Computed values

formula	symmetry	system	functional	remark	result
4H-SiC	-	complex of a Mg-on-Si substitution and interstitial C, 4H polytype, charge -1, spin 1/2, on the quasi-cubic site of Si, about Cs symmetry, nucleus: Si with 4 C at 1.82 to 1.91 Å, 3.28 Å from the atom with the most spin, mean of 2 alike	PBEsol on HSE06 geometries	-	spin density integrated over the atom's Voronoi cell 0.007 electrons
HfZrO4	Pc	complex of a La-on-Hf substitution and a W-on-Hf substitution, an ordered alloy, in its lowest form at each charge	HSE06 hybrid DFT	not checked against measurements	shift of the defect formation energy on -1.5% hydrostatic volume change, q = +1, Fermi level pinned at the valence band maximum 189 meV; strain-induced shift in formation energy under -2% in-plane biaxial strain on (001), q = +1, EF = E_VBM 362 meV; change in defect formation energy at -1% strain under uniaxial stress along [100], charge state +1, Fermi level at the VBM 84 meV; change in defect formation energy at +1% strain under uniaxial stress along [100], charge state +1, Fermi level at the VBM -100 meV
ScF3(100) surface at its five-coordinated site	-	reaction Sc(CH3CN)* + CH3CN(g) → Sc(CH3CN)2* at a top Sc atom (originally bonded to 5 F), 1.62 nm² cell	HSE06-D3(BJ)//r2SCAN+rVV10	not checked against measurements; a state may be metastable; includes a rearrangement of the surface	energy of reaction for ligand uptake -0.38 eV
amorphous In2O3	-	O atom (bonded to 4 In at 2.09 to 2.45 Å), defect-free, quenched sample 7	LAK on r2SCAN geometries	such values missed their lab check; a learned potential made the glass; the sign means little, as η is near 1	¹⁷O quadrupolar coupling constant C_Q -2.55 MHz
In-Ga-Zn oxide (amorphous, 1:4:1 metal atomic ratio)	-	O atom (bonded to 2 Ga and 1 Zn; 2.86 Å from the defect) at interstitial H (charge -1; as H on metal; nearest metals Ga at 1.6 Å, Zn at 1.8 Å, Ga at 2.8 Å, Ga at 2.9 Å and In at 3.1 Å)	r2SCAN meta-GGA	not checked against measurements; a learned potential made the glass; usually not the lowest form at this charge; includes a lasting rearrangement of the glass; without the cell's charged background, about 0.2 eV higher per unit of positive charge; with the core hole its sign may differ	O 1s binding energy shift without final-state effects, relative to the O average in the defect-free film -0.14 eV; initial-state chemical shift of the O 1s XPS binding energy from the same atom's defect-free value -0.15 eV
Al_Cd-doped wurtzite CdS (P63mc, 1.39% of Cd sites, 2.8×10²⁰ cm⁻³)	-	periodic array of neutral dopants, at the undoped r2SCAN+rVV10 lattice, no spin-orbit coupling	TASK on r2SCAN geometries	not checked against measurements	scattering potential of the dopant for conduction electrons (product of cell volume and r.m.s. matrix element, wave vector change 0.31 Å⁻¹, 0.46 eV from the band edge) 130 eV Å³
In-Ga-Zn oxide (amorphous, 1:2:1 metal atomic ratio)	-	Ga atom (bonded to 5 O at 1.85 to 2.30 Å), defect-free, quenched sample 8	LAK on r2SCAN geometries	such values missed their lab check; a learned potential made the glass	⁷¹Ga QCC (C_Q) 21.7 MHz
CdSe	P6_3mc	wurtzite structure	DFT (PBEsol)	-	unit cell dimension a 4.302 Å; c-axis length 7.023 Å
Si2N2O	Cmc2_1	complex of a B-on-Si substitution and a C-on-N substitution, charge -1, spin 1/2, about C1 symmetry, nucleus: Si with 1 O at 1.63 Å, 2 N at 1.72 to 1.75 Å and 1 C at 1.81 Å, 1.81 Å from the atom with the most spin	HSE06 hybrid DFT	the isotropic part lacks core polarization	smallest-magnitude principal value of the ²⁹Si hyperfine tensor 38.8 MHz; ²⁹Si principal hyperfine coupling constant (intermediate in magnitude) 43.1 MHz; ²⁹Si HF tensor principal value Aii (largest in magnitude) 45.4 MHz
amorphous oxide of Ga and Zn in the atomic ratio 5:1	-	Ga atom (bonded to 4 O; 3.91 Å from the defect) at interstitial H (charge +1; as a hydroxyl; nearest metals Ga at 2.3 Å, Ga at 2.4 Å, Ga at 2.6 Å, Zn at 2.6 Å and Ga at 3.1 Å)	r2SCAN meta-GGA	such values missed their lab check; a learned potential made the glass	⁷¹Ga QCC (C_Q) -18.1 MHz; EFG asymmetry parameter η 0.59
wurtzite ZnO	-	Cr-on-Zn substitution, net spin 2 μB at charge +2 and 3 μB at charge +1	DD-r2SCAN	-	E(2+/+) - E_VBM 1.65 eV; E_CBM - E(2+/+) 1.70 eV
GaAs(110) slab with each top Ga terminated by a single OH and each top As by a single H	-	F atom (in F5W; bonded to W; F-W 1.87 Å) of the adsorbed product of the step O-H* + WF6 → O-WF5* + HF, coverage 0.74 per nm²	r2SCAN ΔSCF on r2SCAN+rVV10 geometries	not checked against measurements; the surface is metastable, as it has a lower form; the product may have lower forms; less sure, as electrons probably drifted into a level that the hole pulls down	F 1s core-electron binding energy shift (ΔCEBE) relative to F bound to W in an isolated WF6 molecule -3.68 eV; final-state contribution to the F 1s core-level shift relative to F bonded to W in gas-phase WF6 -1.60 eV